Simulation summary

Crystal, Space group, System, Method, Remark, Result
monoclinic hafnium oxide, -, "Au_Hf defect, charge 0, spin 1/2, about C1 symmetry, nucleus: O with 3 Hf at 2.07 to 2.15 Å, 2.7 Å from the atom with the most spin", r2SCAN on HSE06 geometries, this charge is never the stable one; in a test radical the isotropic part was over 25% off the all-electron value, ¹⁷O hyperfine coupling (Axx + Ayy + Azz)/3 -3.58 MHz; electron–nuclear dipolar coupling constant T for ¹⁷O (A∥ = A_iso + 2T) -4.42 MHz
"silicon (100) surface (2×1) whose dimers each carry one hydrogen atom and one NH2 group, with all the groups on the same side of the row", -, "Cl atom (in ClMoO2; bonded to Mo) of the adsorbed product of the step N-H* + MoO2Cl2 → N-MoO2Cl* + HCl, coverage 0.85 per nm²", HSE06 ΔSCF on r2SCAN+rVV10 geometries, "its lab check passed, but had no case like this; the product may have lower forms; less sure, as electrons probably drifted into a level that the hole pulls down", Cl 2p3/2 XPS binding energy referred to the vacuum level of the surface before adsorption and calibrated to a single measured peak 203.75 eV
reaction Co(Me-amd)2* → Co(CH3NC(CH3)NCH2)(Me-amd)* + H* on Co/Si-terminated CoSi(100), -, "Me-amd: N,N'-dimethylacetamidinate", r2SCAN+rVV10//rev-vdW-DF2, "this method puts whole depositions too far uphill; the energy of spin polarization is rev-vdW-DF2's; may be bound too weakly, as this method favours another spin; the slab's lower magnetic state isn't used", reaction energy with each species adsorbed separately 0.11 eV
"La,W-codoped polar orthorhombic ZrO2 (Pca2₁) with 6.25% La and 3.12% W on the cation sites", -, "stress-free, one quasi-random Zr29La2WO64 cell", GGA-PBEsol, not checked against measurements, calculated energy band gap (counting any defect levels) 2.63 eV
AlN(10-10) + 13.0 F/nm² (adsorbed on the bare surface), -, "reaction 1/2 F2(g) → F(surface), 0.93 nm² cell", HSE06//r2SCAN+rVV10, "not checked against measurements; a rebuilt layer, which a real surface needn't reach; not fully relaxed", "mean differential reaction energy over the range from zero to this coverage -3.93 eV; incremental reaction energy, averaged from 8.6 per nm² up to this coverage -3.47 eV"
the gas-phase dissociative ionization e⁻ + SiF4(PMe3) → SiF3(PMe3) + F⁺ + 2 e⁻, -, -, r2SCAN-D4//ωB97X-D3(BJ), not checked against measurements, reaction threshold energy from thermochemistry at 0 K 23.92 eV
Lu7Te, Cmcm, "r2SCAN structure, axes a < b < c", HSE06 + Boltzmann transport with a constant mean free path, "the same calculation in r2SCAN missed its lab check; a lower, magnetic state may exist; so anisotropic that a polycrystal's value can lie far from the mean", Hall carrier density at 295 K from the absolute value of the average Hall coefficient 2.10 ×10²² cm⁻³; 295 K Hall mobility per nm of MFP 1.10 cm2/V·s
"indium zinc oxide (amorphous, 1 In per 1 Zn)", -, "O atom (bonded to 3 In and 1 Zn; 3.63 Å from the defect) at an O vacancy (charge 0; the missing O was bonded to 4 In; nearest metals In at 1.7 Å, In at 2.2 Å, In at 2.3 Å, In at 2.6 Å and Zn at 3.1 Å)", r2SCAN meta-GGA, not checked against measurements; a learned potential made the glass; includes a lasting rearrangement of the glass; with the core hole its sign may differ, initial-state O 1s core-level binding energy shift relative to the O average in the defect-free film 0.07 eV; initial-state ΔBE(O 1s) vs. the same atom without the defect -0.06 eV